Computed values

Compound & Symmetry & Case & Theory & ¹³C isotropic hyperfine parameter a_iso [MHz] & ¹³C anisotropic hyperfine parameter b (A∥ = a + 2b) [MHz] & Site spin magnetisation (Voronoi-cell integration) [electrons] \\
\hline
3C-SiC & F-43m & interstitial N, 3C polytype, charge +2, spin 1/2, about C2v symmetry, nucleus: C with 4 Si at 1.83 to 1.90 Å, 2.72 Å from the atom with the most spin, mean of 4 alike & DD-PBE0 on HSE06 geometries & 7.52 & 2.27 & 0.018 \\